Computed values

| formula | space group | theory | result |
|---|---|---|---|
| Cs1 O7 Sb1 Zn4 | #186 | DFT (r2SCAN) | density-of-states mass of conduction electrons 0.21 mₑ; CB effective density of states at 300 K 2.3e+18 per cm³; energy separation to the next conduction band 1.82 eV; effective mass of a hole (m*_h) 3.3 mₑ; density-of-states mass m_d* for holes 9.0 mₑ; valence band effective density of states N_v at 300 K 6.8e+20 per cm³ |
| C12H11HgI2N9O | #2 | r2SCAN+rVV10 | avg. Bader vol. (Hg) 25.6 Å³; avg. Bader vol. (C) 9.2 Å³; avg. Bader vol. (O) 21.5 Å³; avg. Bader vol. (N) 13.0 Å³; avg. Bader vol. (H) 5.7 Å³; avg. Bader vol. (I) 51.1 Å³ |
| Pd(NH3)2(NO2)2 | P-1 | hybrid DFT (HSE06) | calculated minimum direct band gap 4.09 eV; calculated band gap including spin-orbit coupling 3.75 eV |
| F6 Li2 Na1 Rh1 | #146 | DFT (r2SCAN) | average volume per atom 11 Å³/atom |
| Cr2 Nb1 Se6 | #12 | hybrid DFT (HSE06) | calculated band gap E_g 0.0 eV |
| Nb1 Rh2 Ti3 | #123 | DFT (r2SCAN) | n(Ti 3d) per atom summed over filled states 2.8; mean energy of the filled titanium 3d states measured from the Fermi level -2.15 eV; n(Nb 4d) per atom summed over filled states 4.5; mean energy of the filled niobium 4d states measured from the Fermi level -1.74 eV; n(Rh 4d) per atom summed over filled states 8.3; mean energy of the filled rhodium 4d states measured from the Fermi level -3.45 eV |
| As2 La1 Rh1 | #166 | DFT (r2SCAN) | ε″ (interband, 3 eV) 12; ε″ (interband, 5 eV) 8.8 |
| Zr4AgC3 | P63/mmc | DFT (r2SCAN) | Zr 4d partial density of states at the Fermi level per eV per Zr atom 0.55; Ag 4d partial density of states at the Fermi level per eV per Ag atom 0.062; C 2p partial density of states at the Fermi level per eV per C atom 0.075 |